compound; space group; method; result
Cu3 Sc1; I4/mmm, tetragonal; HSE06; theoretical E_g 0.00 eV
Pt2 Te1; P6₃/mmc, hexagonal; r2SCAN; ρλ product along [001] 7.891 10⁻¹⁶ Ω m²